Computed values

reaction ZrCp2Cl2(g) + 2 SiCl4(g) + 10 H2(g) → ZrSi2(s) + 5 C2H4(g) + 10 HCl(g) by rev-vdW-DF2 (remark: this method missed its lab check, putting depositions too far uphill) → electronic reaction energy 9.10 eV, reaction free energy with each gas at 1 bar (200 °C) 7.23 eV, reaction free energy with each gas at 1 bar (300 °C) 6.70 eV, reaction free energy with each gas at 1 bar (400 °C) 6.21 eV
the reaction Co(iPr-amd)2(g) + Si2H6(g) → Co(s) + 2 SiH3N(C(CH3)(NCH(CH3)2))(CH(CH3)2)(g), iPr-amd: N,N'-diisopropylacetamidinate by rev-vdW-DF2 (remark: this method missed its lab check, putting depositions too far uphill) → electronic reaction energy -2.42 eV, reaction free energy with each gas at 1 bar (200 °C) -2.39 eV, reaction free energy with each gas at 1 bar (300 °C) -2.40 eV, reaction free energy with each gas at 1 bar (400 °C) -2.40 eV
8 Ti(CH3)Cl3 (g) + 2 SiH4 (g) → TiSi2 (s) + 3 TiCl4 (g) + 4 TiCl3 (g) + 8 CH4 (g) by optB88-vdW//rev-vdW-DF2 (remark: this method missed its lab check, putting depositions too far uphill) → electronic reaction energy -3.17 eV, reaction free energy with each gas at 1 bar (200 °C) -5.02 eV, reaction free energy with each gas at 1 bar (300 °C) -5.52 eV, reaction free energy with each gas at 1 bar (400 °C) -6.00 eV
reaction WOCl4(g) + 8/17 (CH3)3CNH2(g) → W(s) + 5/17 CH3CCH(g) + CO(g) + 4/17 N2(g) + 4 HCl(g) by RPBE//rev-vdW-DF2 (remark: this method missed its lab check, putting depositions too far uphill) → electronic reaction energy 4.21 eV, reaction free energy with each gas at 1 bar (200 °C) 0.97 eV, reaction free energy with each gas at 1 bar (300 °C) 0.40 eV, reaction free energy with each gas at 1 bar (400 °C) -0.18 eV